Computed values

| Crystal | Space group | Functional | B_0 [GPa] |
|---|---|---|---|
| SrSnSb2O8 | C2/m | SevenNet-l3i5 (machine-learned potential) | 36 |